{"formula": "amorphous Ti61Ba39 oxide", "xc": "r²SCAN", "remark": "a learned potential made the glass", "static dielectric constant": 16.9}
{"formula": "amorphous Si65Al18Ca17 oxide", "xc": "r²SCAN", "remark": "a learned potential made the glass", "static dielectric constant": 6.13}
{"formula": "Fe₄₆Ni₃₀P₂₄ amorphous alloy", "xc": "r²SCAN", "remark": "a learned potential made the glass", "density [g/cm³]": 7.333, "mean coordination": 11.8, "mean bond length [Å]": 2.518, "formation energy [eV/atom]": -0.202}
{"formula": "amorphous Ta55Ti45 oxide", "xc": "r²SCAN+rVV10", "remark": "a learned potential made the glass", "density [g/cm³]": 6.311, "Young's modulus [GPa]": 101, "mean coordination of the cations": 5.69, "mean bond length [Å]": 1.950, "formation energy [eV/atom]": -3.13}